Simulation summary

HfZn (Pm-3m), (211) surface / PBEsol / electron work function: 3.93 eV
RhBi (P4/nmm), (001) surface / optB86b-vdW / electron work function: 3.93 eV